Simulation summary

According to r²SCAN, L10 PdZn in P4/mmm, No. 123 has a n(Pd 4d) per atom summed over filled states of 9.6, an occupied Pd 4d band center relative to the Fermi level of -3.39 eV, a n(Zn 3d) per atom summed over filled states of 10 and an occupied Zn 3d band center relative to the Fermi level of -7.56 eV.
At the r²SCAN level, K3Na3Nb8O35P5 in R32, No. 155 shows a n(O 2p) per atom summed over filled states of 4.9 and an oxygen 2p band centre (filled states only, valence band top at zero) of -5.42 eV.
According to r²SCAN, CoSe6Ti3 in R-3, No. 148 has a n(Co 3d) per atom summed over filled states of 7.7, an occupied Co 3d band center relative to the Fermi level of -2.11 eV, a n(Ti 3d) per atom summed over filled states of 2.8, an occupied Ti 3d band center relative to the Fermi level of -3.05 eV, a n(Se 4p) per atom summed over filled states of 4.6 and an occupied Se 4p band center relative to the Fermi level of -3.71 eV.
According to r²SCAN, Cu3S4Si in I-42m, No. 121 has a n(Cu 3d) per atom summed over filled states of 9.7, an occupied Cu 3d band center relative to the Fermi level of -2.13 eV, a n(Si 3p) per atom summed over filled states of 2.2, a n(S 3p) per atom summed over filled states of 4.8 and an occupied S 3p band center relative to the Fermi level of -4.10 eV.
At the r²SCAN level, Ge2La2Si in C2/m, No. 12 shows a n(Ge 4p) per atom summed over filled states of 2.8, an occupied Ge 4p band center relative to the Fermi level of -2.80 eV, a n(Si 3p) per atom summed over filled states of 2.7 and an occupied Si 3p band center relative to the Fermi level of -3.60 eV.
At the r²SCAN level, Ce2Ni7P4 in Pmn21, No. 31 shows a n(Ce 5d) per atom summed over filled states of 2.6, an occupied Ce 5d band center relative to the Fermi level of -3.34 eV, a n(Ce 4f) per atom summed over filled states of 1.1, an occupied Ce 4f band center relative to the Fermi level of -0.70 eV, a n(Ni 3d) per atom summed over filled states of 8.8 and an occupied Ni 3d band center relative to the Fermi level of -2.28 eV.
According to r²SCAN, Ru6YZr5 in Cmmm, No. 65 has a n(Y 4d) per atom summed over filled states of 2.2, an occupied Y 4d band center relative to the Fermi level of -2.55 eV, a n(Zr 4d) per atom summed over filled states of 2.9, an occupied Zr 4d band center relative to the Fermi level of -2.72 eV, a n(Ru 4d) per atom summed over filled states of 7.4 and an occupied Ru 4d band center relative to the Fermi level of -2.48 eV.
At the r2SCAN+rVV10 level, Br4Cl2Ga2Hf in C2/m, No. 12 shows a n(Cl 3p) per atom summed over filled states of 5.4 and a chlorine 3p band centre (filled states only, valence band top at zero) of -2.38 eV.
At the r²SCAN level, LiPdH in P4/mmm shows a n(Pd 4d) per atom summed over filled states of 9.5, an occupied Pd 4d band center relative to the Fermi level of -3.41 eV, a n(H 1s) per atom summed over filled states of 1.2 and an occupied H 1s band center relative to the Fermi level of -7.17 eV.
At the r2SCAN+U level, As2CuFe2H2O10 in P-1, No. 2 shows a n(As 4s) per atom summed over filled states of 0.5, an arsenic 4s band centre (filled states only, valence band top at zero) of -8.94 eV, a n(As 4p) per atom summed over filled states of 1.1, an arsenic 4p band centre (filled states only, valence band top at zero) of -4.87 eV, a n(O 2p) per atom summed over filled states of 5.1 and an oxygen 2p band centre (filled states only, valence band top at zero) of -2.83 eV.
At the r²SCAN level, beta-CdO4U shows a n(Cd 4d) per atom summed over filled states of 9.9, a cadmium 4d band centre (filled states only, valence band top at zero) of -6.20 eV, a n(U 6d) per atom summed over filled states of 1.6, a uranium 6d band centre (filled states only, valence band top at zero) of -3.13 eV, a n(U 5f) per atom summed over filled states of 2.5 and a uranium 5f band centre (filled states only, valence band top at zero) of -1.72 eV.
At the r²SCAN level, GdRh2Si2 in I4/mmm, No. 139 shows a n(Si 3p) per atom summed over filled states of 2.8 and an occupied Si 3p band center relative to the Fermi level of -3.99 eV.
At the r²SCAN level, Pd3Pb2Te2 in Pmmn shows a n(Te 5s) per atom summed over filled states of 1.8, an occupied Te 5s band center relative to the Fermi level of -11.66 eV, a n(Te 5p) per atom summed over filled states of 4.2 and an occupied Te 5p band center relative to the Fermi level of -3.22 eV.
According to r2SCAN+rVV10, C17H14S in P-1, No. 2 has a n(C 2p) per atom summed over filled states of 3.1, a n(H 1s) per atom summed over filled states of 0.7, a hydrogen 1s band centre (filled states only, valence band top at zero) of -5.80 eV, a n(S 3p) per atom summed over filled states of 3.9 and a sulfur 3p band centre (filled states only, valence band top at zero) of -3.76 eV.
According to r²SCAN, Mn2Sc in Cmcm, No. 63 has a n(Sc 3d) per atom summed over filled states of 2.0, an occupied Sc 3d band center relative to the Fermi level of -1.44 eV, a n(Mn 3d) per atom summed over filled states of 5.7 and an occupied Mn 3d band center relative to the Fermi level of -2.90 eV.
According to r²SCAN, TaV2 in P63/mmc has a n(Ta 5d) per atom summed over filled states of 4.0, an occupied Ta 5d band center relative to the Fermi level of -1.51 eV, a n(V 3d) per atom summed over filled states of 4.0 and an occupied V 3d band center relative to the Fermi level of -1.28 eV.